First-principles data

We ran r²SCAN+rVV10 on P63/mmc Os(0001) on Cmcm ZrSi2(021) and found that its ideal work of separation (W<sub>sep</sub>) is 4.66 J/m2, its closest atomic contact across the interface is 2.28 Å and its contact potential difference Φ(Os) − Φ(ZrSi<sub>2</sub>) is 0.477 eV. We ran a dielectric-dependent hybrid+SOC on β-Al0.25In0.25Ga1.5O3/β-Al1.5Ga0.5O3 on β-Al0.5Ga1.5O3(−201) (remark: this method failed a lab check: barrier for holes) and found that its valence-band edge of β-Al<sub>0.25</sub>In<sub>0.25</sub>Ga<sub>1.5</sub>O<sub>3</sub> above that of β-Al<sub>1.5</sub>Ga<sub>0.5</sub>O<sub>3</sub> is 0.541 eV. When the tantalum nitride Ta<sub>3</sub>N (space group I4/mmm) is calculated with r²SCAN, the V/N is 15 Å³/atom. We ran r²SCAN with HSE06 band edges on a HfSi/BeTe(110) stack (remark: this method failed a lab check: a barrier's change between two contacts on one III–V crystal; this method failed a lab check: a barrier's change between two nitrides or other such compounds on Si or Ge) and found that its Schottky barrier to the conduction band is 2.23 eV and its Schottky barrier to the valence band is 0.182 eV. When P63/mcm Y5Si3(0001) on Fm-3m Li2Se(111) is calculated with r²SCAN+rVV10, the closest atomic contact across the interface is 2.55 Å and the interface dipole potential is 0.453 eV. We ran r²SCAN+rVV10 on ScInTeO6 (space group P321) and found that its crystallographic density D<sub>x</sub> is 5.89 g/cm3, its E<sub>hull</sub> (compound itself excluded from the hull) is 1 meV atom⁻¹ and its E<sub>coh</sub> per atom is 5.15 eV/atom. We ran r²SCAN+rVV10 with HSE06 band edges on Fm-3m RbF(100) on P4mm PbTiO3(100), fit 2 and found that its valence-band edge of RbF above that of PbTiO<sub>3</sub> is -3.85 eV and its conduction-band edge of RbF above that of PbTiO<sub>3</sub> is 1.03 eV. When W(110) in contact with ZnWO<sub>4</sub>(010) (wolframite structure) is calculated with r²SCAN+rVV10 (remark: this method failed a lab check: a work of adhesion's change between two substrates), the separation work is 1.63 J/m2, the min(W<sub>sep</sub>, 2γ_metal) is 1.63 J/m2 and the θ<sub>c</sub> is 126 °. When a Na0.5K0.5NbO3/KNb0.75Ta0.25O3 heterostructure on a (001) Na0.5K0.5NbO3 substrate is calculated with a dielectric-dependent hybrid+SOC, the valence-band edge of Na0.5K0.5NbO3 above that of KNb0.75Ta0.25O3 is 0.0442 eV, the calculated band gap E<sub>g</sub> of Na0.5K0.5NbO3 is 3.07 eV and the calculated band gap E<sub>g</sub> of KNb0.75Ta0.25O3 is 3.08 eV. When NbIr<sub>3</sub>(110) [Pm-3m]/ZnTe(110) [F-43m], coincidence cell 2 is calculated with r²SCAN+rVV10, the closest atomic contact across the interface is 2.51 Å and the interface dipole potential is 0.564 eV. We ran r²SCAN on the titanium tungsten oxide Ti<sub>3</sub>WO (space group Pm-3m) and found that its V/N is 14 Å³/atom. We ran r²SCAN+rVV10 on KCl(100) [Fm-3m]/ZnSnSb<sub>2</sub>(110) [I-42d], coincidence cell 3 and found that its ideal work of separation (W<sub>sep</sub>) is 0.217 J/m2, its closest atomic contact across the interface is 2.65 Å and its interface dipole potential is -1.07 eV. When a β-Ga2O3/β-In0.25Al0.75GaO3 heterostructure on a (010) β-In0.25Al0.75GaO3 substrate is calculated with a dielectric-dependent hybrid+SOC, the conduction-band edge of β-In0.25Al0.75GaO3 above that of β-Ga2O3 is 0.518 eV, the calculated band gap E<sub>g</sub> of β-Ga<sub>2</sub>O<sub>3</sub> is 5.05 eV and the calculated band gap E<sub>g</sub> of β-In0.25Al0.75GaO3 is 5.55 eV. We ran r²SCAN+rVV10 on TaN(100) [Fm-3m]/LaOCl(001) [P4/nmm] and found that its closest atomic contact across the interface is 2.94 Å and its interface dipole potential is 0.102 eV. We ran HSE06+SOC on a Ga<sub>0.0625</sub>In<sub>0.9375</sub>As/Al<sub>0.1875</sub>In<sub>0.8125</sub>P heterostructure on a (001) In<sub>0.75</sub>Al<sub>0.25</sub>As substrate and found that its conduction-band edge of Al0.1875In0.8125P above that of Ga0.0625In0.9375As is 0.706 eV, its valence-band edge of Ga0.0625In0.9375As above that of Al0.1875In0.8125P is 0.436 eV, its calculated band gap E<sub>g</sub> of Ga0.0625In0.9375As is 0.333 eV and its calculated band gap E<sub>g</sub> of Al0.1875In0.8125P is 1.47 eV. When the Co-Fe-Al compound Co<sub>2</sub>FeAl (space group Fm-3m) is calculated with r²SCAN, the incompressibility is 205 GPa.